Computed values

| Crystal | Symmetry | Functional | Result |
|---|---|---|---|
| La3RuAu2 | Cmmm | r2SCAN | E_f -0.6 eV/atom |
| Nb5Sn2Ge | I4/mcm | r2SCAN | ε_1 at 633 nm 1.1; ε″(633 nm) 23 |
| La6Ni2Ir | P21/c | r2SCAN | E_f -0.3 eV/atom |
| Ni6ZnSb (nickel zinc antimonide) | #187 | r2SCAN | DOS at the Fermi level 0.63 per eV per atom |